Crystal & Space group & System & Functional & Remark & Surface energy [J/m²] \\
\hline
trigonal CsScMnBr6 & P312 & (11-20) surface, slab thickness = 6.8 Å & CHGNet 0.3.0 (machine-learned potential) & - & 0.05 \\
L10 CoNi & P4/mmm & (110) surface, 6.9 Å film & WC & doubtful: it includes the strain energy of another functional's geometry & 3.00 \\
Mg3Y4Bi & R-3m & (11-20) surface, 8.0 Å film & PET-OMAD-S (machine-learned potential) & - & 0.85 \\
Y3Pt & Pnma & (100) surface, 7.0 Å film & hybrid DFT (HSE06) & doubtful: it includes the strain energy of another functional's geometry & 1.02 \\
rhombohedral Li2BaMg2Si2 & R-3m & (10-10) surface, slab thickness = 6.5 Å & DFT (PBEsol) & - & 1.00 \\
tetragonal NaPoSe2 & I41/amd & (1 0 1) surface, slab thickness = 10.7 Å & hybrid DFT (HSE06) & doubtful: it includes the strain energy of another functional's geometry & 0.18 \\
AgCuSn & I4/mmm & (100) surface, 8.2 Å film & PET-OMAD-S (machine-learned potential) & - & 0.89 \\
tetragonal Pd2Al & I4/mmm & (1 0 1) surface, slab thickness = 14.1 Å & DFT (PBEsol) & - & 1.94 \\
Ag2CdSiS3Se & Cm & (010) surface, 11.7 Å film & WC & doubtful: it includes the strain energy of another functional's geometry & 0.46 \\
tetragonal W4Mo5 & I4/mmm & (1 1 0) surface, slab thickness = 13.3 Å & DFT (LDA) & doubtful: it includes the strain energy of another functional's geometry & 3.37 \\
L12 CoPt3 & - & (1 1 1) surface, slab thickness = 8.8 Å & DFT (PBEsol) & - & 1.94 \\
tetragonal Np & P4/nmm & (1 0 0) surface, slab thickness = 11.4 Å & MS-B86bl & doubtful: it includes the strain energy of another functional's geometry & 2.15 \\
tetragonal TaNb4Ru5 & P4/m & (1 1 0) surface, slab thickness = 10.1 Å & HISS & doubtful: it includes the strain energy of another functional's geometry & 2.63 \\
CaSc2In3 & P4/mmm & (110) surface, 10.1 Å film & DFT (PBEsol) & - & 0.90 \\
tetragonal Pt4In & I4/m & (1 0 0) surface, slab thickness = 6.3 Å & DFT (PBEsol) & - & 1.82 \\
Nb3C2 & R-3c & (0001) surface, 12.5 Å film & PET-OMat-S (machine-learned potential) & - & 2.97 \\
monoclinic CsThS2F & P21/m & (1 0 0) surface, slab thickness = 7.9 Å & PET-MAD-S 1.6 (machine-learned potential) & - & 0.46 \\
BaCoTe2O8 & C2/m & (100) surface, 8.4 Å film & DFT (PBEsol) & - & 0.20 \\
Zr2TiAu & P4/mmm & (110) surface, 6.6 Å film & EAM (force field) & - & 1.31 \\
monoclinic Fe2Pd8Ag & C2/m & (1 0 0) surface, slab thickness = 6.6 Å & EAM (force field) & - & 1.86 \\
orthorhombic TiTa2Mo & Immm & (0 1 0) surface, slab thickness = 6.9 Å & hybrid DFT (HSE06) & doubtful: it includes the strain energy of another functional's geometry & 2.51 \\
FrGaS2 & C2/c & (001) surface, 5.4 Å film & DFT (PBEsol) & - & 0.39 \\
hexagonal Hf2CSe & P63/mmc & (11-20) surface, slab thickness = 8.5 Å & HSEsol & doubtful: it includes the strain energy of another functional's geometry & 2.47 \\
orthorhombic LiO & Pnma & (0 0 1) surface, slab thickness = 12.3 Å & hybrid DFT (HSE06) & - & 0.91 \\